First-principles data

Within PW6B95-D3(BJ)//ωB97X-D3(BJ), the gas-phase oxygen transfer Ir(acac)(cod) + N2O → IrO(acac)(cod) + N2 (acac: acetylacetonate, cod: 1,5-cyclooctadiene) (remark: the same calculation in ωB97M-V missed its lab check on activation energies; spin-contaminated; strong spin-orbit coupling is left out; a far lower saddle may exist) is found to have an enthalpy of activation at 298 K (singlet pathway, from separated reactants) of 155.4 kJ mol⁻¹. Within RPBE//r2SCAN+rVV10, the reaction H(g) + CH3* → CH2* + H2(g) (abstraction by a radical) at a surface Si atom on 3C-SiC(001) (2×1), H-covered apart from the site (H bonded to a neighbouring Si, A = 1.52 nm² per cell) (remark: r2SCAN+rVV10 missed its lab check on barriers; a lower path may exist) is found to have an ETS relative to separated reactants of 0.26 eV and an energy barrier of the reverse surface reaction, from adsorbed products of 0.63 eV. the cleavage of CH₃CH₂I* into CH₂CH₂I* and H* on the (0001) face of ruthenium predosed with 1.9 chd per square nanometre (1.59 nm² cell, chd: 1,3-cyclohexadiene) was studied in harmonic transition-state theory on r2SCAN+rVV10//rev-vdW-DF2 (remark: the same calculation in rev-vdW-DF2 missed its lab check on clean surfaces' barriers; only an estimate, as no saddle converged; may be too fast, as any rise to the separated fragments isn't counted; a reactant or product has no intact minimum; further bonds break past the saddle), where its 200 °C forward rate constant, log10(k/s⁻¹) equals 3.9, its 300 °C forward rate constant, log10(k/s⁻¹) equals 5.4 and its 400 °C forward rate constant, log10(k/s⁻¹) equals 6.4. the gas-phase reaction of Ni(acac)2 with SiH₂Cl₂ to form Ni(SiHCl₂)(acac) and acetylacetone (Hacac) (Hacac: acetylacetone (enol), acac: acetylacetonate) was studied in transition-state theory with Eckart tunneling on ωB97M-V//ωB97X-D3(BJ) (remark: not checked against measurements; a ground state's spin is unsure; needs a change of spin, so may be far slower), where its log_10 P_rxn per collision (triplet PES, T = 100 °C, high-pressure limit) equals -23.5, its log_10 P_rxn per collision (triplet PES, T = 200 °C, high-pressure limit) equals -19.8, its log_10 P_rxn per collision (triplet PES, T = 300 °C, high-pressure limit) equals -17.4 and its log_10 P_rxn per collision (triplet PES, T = 400 °C, high-pressure limit) equals -15.7. a single Zr adatom at an A step (with a square microfacet) of Ti(0001) was studied in DFT-PBEsol (remark: the same calculation in r2SCAN+rVV10 missed its lab check on barriers; the program warned about an electronic state), where its hop barrier for an adatom attached at the step's foot, moving along the step equals 0.348 eV, its interlayer hopping barrier Ea, upper step edge → lower terrace equals 1.578 eV and its descent saddle-point energy for the exchange mechanism, relative to the upper-edge adsorption site equals 0.597 eV. Within RPBE//r2SCAN+rVV10, the reaction O-H* + TiCp(OMe)3 → O-Ti(C5H5)(OMe)2* + MeOH (first ligand exchange) on α-cristobalite SiO2(101) with 4.9 single silanols per nm² (1.63 nm² cell) (remark: not checked against measurements) is found to have a reactant Ead (negative for exothermic adsorption) of -0.08 eV, a ΔE_rxn (separated reactants → separated products) of -0.10 eV, an energy of the separated products relative to the separated reactants for the best site identified of -0.33 eV, a ΔE_rxn from separated reactants to products still adsorbed on the surface of -0.10 eV and a desorption energy of the gaseous byproduct of -0.01 eV. Within harmonic transition-state theory on RPBE//rev-vdW-DF2, the reaction SiH3CH3* → CH3* + SiH3* on Si-terminated CoSi2(111) precovered with 5.4 CH3 per nm² (slab cell with a surface area of 1.12 nm²) (remark: the surface itself rearranges) is found to have a log10(reaction probability per collision from the gas) at 300 °C, site blocking by the layer ignored of -25.2. An F atom (in F5Mo; bonded to Mo; F-Mo 1.82 Å; one of 3 alike) of reacted MoF6 (split into F5Mo (on O and Sn) and F (on Sn)) on bare rutile SnO2(110) (coverage 0.78 per nm²) was studied in PBEsol ΔSCF on r2SCAN+rVV10 geometries (remark: its lab check passed, but had no case like this; other products may be lower; less sure, as electrons probably drifted into a level that the hole pulls down), where its F 1s core-level binding energy (CLBE, from the surface's pre-adsorption vacuum level, aligned to one measured peak) equals 691.74 eV. Within RPBE//rev-vdW-DF2, the reaction Ti(CH3)Cl3* → Ti(CH2)Cl3* + H* on Al-terminated γ-TiAl(110) precovered with 8.8 CH3 per nm² (1.37 nm² cell) (remark: the layer has a lower arrangement that the search missed; the surface itself rearranges; the search may have missed a lower arrangement of the layer; may include a further rebuilding of the surface; the layer is metastable; only an estimate, as no saddle converged) is found to have a TS energy shift, covered minus clean surface, gas-referenced of 2.77 eV. Within r2SCAN ΔSCF on HSE06 geometries, a C atom (bonded to 3 C at 1.56 to 1.57 Å; 0.5 Å from the defect's centre; 6.5 Å into the 4H-SiC from the interface) at a Si vacancy (charge +1; spin moment 1 μB; 6.8 Å into the 4H-SiC from the interface) in a stack of SiO2 on 4H-SiC(11-20) (remark: atoms' shifts narrowly missed their lab check; one small model of the interface; the mean of any spin-split line; atoms move off their sites) is found to have a C 1s BE shift vs. the same atom without the defect of 2.57 eV. An N atom (bonded to 2 C and Zr, and to Ge of the surface; one of 2 alike) of intact adsorbed ZrCp(NMe2)3 on unpassivated germanium (100) in the p(2×2) tilted-dimer structure (adsorbed at an areal density of 0.78/nm²) was studied in HSE06 ΔSCF on r2SCAN+rVV10 geometries (remark: not checked against measurements), where its N 1s core-level binding-energy shift relative to N bonded to 2 C and Zr in gaseous ZrCp(NMe2)3, averaged over 3 such atoms equals 1.37 eV. Within r2SCAN on r2SCAN+rVV10 geometries, a surface Mo atom (bonded to 10 Mo, and to 2 C of the adsorbate; 0.1 Å above the adsorbate-free surface's top heavy atom; one of 2 alike) beside intact adsorbed Ru(EtCp)2 on adsorbate-free Mo(110) (adsorbed at an areal density of 0.89/nm²) (remark: partly dissociated, with a bond stretched by over 18%) is found to have a Mo Bader charge (ground state) of 0.19 e, a Bader atomic charge q(Mo) in the core-hole final state, hole charge counted of -0.27 e and a spread of the Mo 3d5/2 initial-state shifts across like atoms (highest minus lowest) of 0.13 eV.